1. Hg6ZnS2Se5 (R3m), +2.25% shear strain between [0001] and [1-100]: HSE strain energy 0.699 meV/atom, τ 0.361 GPa
2. wurtzite cadmium telluride, -0.5% uniaxial strain along [0001]: bond-order (force field) strain energy 0.135 meV/atom, uniaxial stress σ (positive in tension) -0.254 GPa
3. In<sub>4</sub>SnO<sub>8</sub> (C2/m), -2.4% uniaxial strain along [001]: MACE-MPA-0 (machine-learned potential) strain energy 3.153 meV/atom, uniaxial stress σ (positive in tension) -2.758 GPa
4. ordered PbZr<sub>0.5</sub>Ti<sub>0.5</sub>O<sub>3</sub> (Cm), -1.5% biaxial strain in the (010) plane: r²SCAN strain energy 4.669 meV/atom, half-trace of the in-plane stress tensor (compression negative) -3.698 GPa
5. scheelite-type zirconium germanate, +1.5% biaxial strain in the (001) plane, other dimensions held: PET-MAD-S 1.6 (machine-learned potential) strain energy 8.198 meV/atom, half-trace of the in-plane stress tensor (compression negative) 8.095 GPa
6. HgTe (P3221), +2.4% shear strain between [11-20] and [0001]: PBEsol+D3(BJ) strain energy 1.253 meV/atom, τ 0.598 GPa
7. cubic aluminum arsenide, +3% shear strain between [001] and [110]: GFN1-xTB (tight binding) strain energy 2.302 meV/atom, τ 1.135 GPa
8. Sb2S2Te (R-3m), +1.5% biaxial strain in the (0001) plane: PBEsol+D3 strain energy 3.082 meV/atom, half-trace of the in-plane stress tensor (compression negative) 1.285 GPa
9. scandium niobate (ScNbO<sub>4</sub>) (Cmc2<sub>1</sub>), +1.6% biaxial strain in the (001) plane: PET-MAD-S 1.6 (machine-learned potential) strain energy 5.703 meV/atom, half-trace of the in-plane stress tensor (compression negative) 4.302 GPa
10. post-perovskite magnesium metagermanate, +1% biaxial strain in the (010) plane: rigid-ion Morse (force field) strain energy 2.868 meV/atom, half-trace of the in-plane stress tensor (compression negative) 4.806 GPa
11. ordered Mg<sub>0.25</sub>Hg<sub>0.25</sub>Zn<sub>0.25</sub>Cd<sub>0.25</sub>Te (Cm), -3% biaxial strain in the (010) plane: GAM strain energy 11.56 meV/atom, half-trace of the in-plane stress tensor (compression negative) -1.580 GPa
12. ordered Mg<sub>0.5</sub>Zn<sub>0.5</sub>Se (R3m), +3% biaxial strain in the (0001) plane, other dimensions held: r²SCAN strain energy 16.96 meV/atom, half-trace of the in-plane stress tensor (compression negative) 3.525 GPa
13. Cs2LiTlCl6 (Fm-3m), +1.5% biaxial strain in the (001) plane, other dimensions held: r²SCAN strain energy 1.930 meV/atom, half-trace of the in-plane stress tensor (compression negative) 0.685 GPa
14. ordered CuGaS<sub>0.5</sub>Te<sub>1.5</sub> (C2), +1.8% shear strain between [100] and [010]: PET-OMat-S+D3(BJ) (machine-learned potential) strain energy 0.893 meV/atom, τ 0.656 GPa
15. Si<sub>2</sub>CN<sub>4</sub> (Aea2), +2.4% uniaxial strain along [100], other dimensions held: PET-MAD-S 1.6 (machine-learned potential) strain energy 4.082 meV/atom, uniaxial stress σ (positive in tension) 4.198 GPa
16. PdAg<sub>5</sub> (Cmmm), +2.4% biaxial strain in the (100) plane, other dimensions held: EAM (force field) strain energy 12.40 meV/atom, half-trace of the in-plane stress tensor (compression negative) 4.652 GPa
17. scheelite strontium tungstate (I4<sub>1</sub>/a), -0.75% uniaxial strain along [110]: MACE-MPA-0 (machine-learned potential) strain energy 0.237 meV/atom, uniaxial stress σ (positive in tension) -0.649 GPa
18. ordered AlP<sub>0.6</sub>As<sub>0.4</sub> (R3m), +2.4% biaxial strain in the (0001) plane: r2SCAN-L strain energy 13.61 meV/atom, half-trace of the in-plane stress tensor (compression negative) 4.164 GPa
19. ordered In<sub>0.5</sub>Ga<sub>0.5</sub>BN<sub>2</sub> (I-42m), +1.6% biaxial strain in the (110) plane: PET-OMat-S (machine-learned potential) strain energy 7.394 meV/atom, half-trace of the in-plane stress tensor (compression negative) 7.711 GPa
20. InAl2BN4 (P-42m), +1% biaxial strain in the (001) plane: GGA-PBEsol strain energy 1.907 meV/atom, half-trace of the in-plane stress tensor (compression negative) 3.120 GPa
21. In<sub>5</sub>AlP<sub>4</sub>Sb<sub>2</sub> (P3m1), -1.5% uniaxial strain along [1-100]: r2SCAN+D3(BJ)-ATM+SOC strain energy 1.501 meV/atom, uniaxial stress σ (positive in tension) -1.174 GPa
22. K3P (P63/mmc), +3.6% biaxial strain in the (0001) plane, other dimensions held: r²SCAN (remark: doubtful) strain energy 10.62 meV/atom
23. BaSi2 (P6/mmm), -1% uniaxial strain along [11-20]: MACE-MPA-0 (machine-learned potential) strain energy 0.301 meV/atom, uniaxial stress σ (positive in tension) -0.390 GPa
24. silver aluminium sulfide (AgAlS<sub>2</sub>) (P3m1), +1.12% shear strain between [0001] and [11-20]: vdW-DF3-opt2 strain energy 0.056 meV/atom, τ 0.195 GPa
25. RbCu<sub>2</sub>VS<sub>4</sub> (Ama2), +2.25% shear strain between [100] and [010]: MACE-MPA-0 (machine-learned potential) strain energy 0.268 meV/atom, τ 0.148 GPa
26. NaAlAsH (P63mc), +2% uniaxial strain along [11-20]: PET-OMAD-S (machine-learned potential) strain energy 1.869 meV/atom, uniaxial stress σ (positive in tension) 1.645 GPa
27. BaLa<sub>2</sub>SnO<sub>6</sub> (R3), -3% uniaxial strain along [0001]: r²SCAN strain energy 3.264 meV/atom, uniaxial stress σ (positive in tension) -2.028 GPa
28. HfCo2Ga (Fm-3m), -1% uniaxial strain along [111]: MACE-MPA-0 (machine-learned potential) strain energy 1.278 meV/atom, uniaxial stress σ (positive in tension) -3.081 GPa
29. ordered Ga<sub>0.5</sub>Al<sub>0.5</sub>P (R3m), +1.5% biaxial strain in the (0001) plane, other dimensions held: PET-OMAD-S (machine-learned potential) strain energy 5.497 meV/atom, half-trace of the in-plane stress tensor (compression negative) 2.811 GPa
30. infinite-layer CaCuO<sub>2</sub>, +2% uniaxial strain along [100], other dimensions held: SevenNet-0 (machine-learned potential) strain energy 3.767 meV/atom, uniaxial stress σ (positive in tension) 4.887 GPa
31. Ni<sub>5</sub>Al (Cmmm), -4.5% uniaxial strain along [001]: HSE (remark: doubtful) strain energy 8.703 meV/atom, uniaxial stress σ (positive in tension) -2.791 GPa
32. ordered Sn<sub>0.5</sub>Ge<sub>0.25</sub>Si<sub>0.25</sub> (R3m), -3% biaxial strain in the (0001) plane: DFT-LDA strain energy 22.07 meV/atom, half-trace of the in-plane stress tensor (compression negative) -4.437 GPa